At the r2SCAN level, the H-As pair ($\mathrm{H_{i}}$–$\mathrm{As_{Si}}$) in 4H-silicon carbide [P6$_3$mc] (4H polytype, charge 0, Cs symmetry, atom: the defect's H, with 3 Si, 1 As and 3 C as neighbours) shows an Einstein wavenumber ν̃_E in the stiffest direction with the remaining atoms held fixed of 1465 cm-1, a single-atom vibrational frequency along the axis of intermediate stiffness with all other atoms frozen of 1429 cm-1 and a lowest principal Einstein frequency of the atom with the rest of the lattice held fixed of 1402 cm-1.